[PET-OMAD-S (machine-learned potential)] orthorhombic W2CrO9 (Cmmm): bulk modulus = 174 GPa
[PBE] ZnGeCl6, atomically thin sheet, on the lattice of ZnGeBr6: lowest optical phonon at the zone centre (negative if imaginary) = 39.09 cm⁻¹
[vdW-DF-cx] rock-salt lead monosulfide: shear modulus (Hill average) = 31.87 GPa, Young's modulus (Hill average) = 80.76 GPa, elastic constant C11 = 148.9 GPa, elastic constant C12 = 12.23 GPa, elastic constant C44 = 18.05 GPa; vs experimental value: shear modulus 31.9 GPa (galena, 298 K, isotropic average), Young's modulus 84 GPa (cubic, polycrystal, 293 K), C11 127 GPa (rock salt, 300 K), C12 29.8 GPa (cubic), C44 24.8 GPa (300 K)
[PBEsol] trigonal RuWC2 (P3m1): mean Fermi velocity = 3.003 10⁵ m/s